Calculated properties

According to r²SCAN, trigonal ordered NaI$_{0.5}$Cl$_{0.5}$ (P3m1) has a ρ of 3.10 g/cm³, an energy above the convex hull of competing phases of 49 meV per atom and a cohesive energy per atom of 2.92 eV atom⁻¹.
At the GGA-PBE level, hexagonal Ag$_{2}$Se (P6$_{3}$/mmc) shows a magnetic moment of 0.00 Bohr magnetons per atom.
At the GGA-PBE level, orthorhombic LiMg$_{5}$Sn$_{3}$ (Imm2) shows an atomic volume of 26.1 Å3/atom.
According to r2SCAN+rVV10, rhombohedral K$_{2}$CaY$_{2}$Se$_{5}$ (R3m) (remark: the crystal is unstable) has an energy cost of selenium loss to the elemental solid of 4.01 eV per Se atom.
At the r2SCAN+rVV10 level, trigonal NiI$_{2}$ (P$\bar{3}$m1) shows an atomic volume of 29.3 Å3/atom.
At the GGA-PBE level, TlCuSe2 (I-42d) shows a ρ of 6.62 g/cm³, an energy above the convex hull of competing phases of -5 meV per atom, a cohesive energy per atom of 2.93 eV atom⁻¹ and a DOS(E$_{F}$) of 0.09 per eV per atom. In experiments on it, the density is 7.11 g/cm³ (chalcopyrite, low-temperature form).
According to r²SCAN, rhombohedral Cs$_{2}$Cu$_{3}$O$_{4}$ (R$\bar{3}$m) has a heat of formation of -0.99 eV atom⁻¹.
According to r2SCAN+U+rVV10, Rb4Mn3Br12 (R-3m) has a ρ of 4.19 g/cm³, an energy above the convex hull of competing phases of 24 meV per atom and a DOS(E$_{F}$) of 0.25 per eV per atom.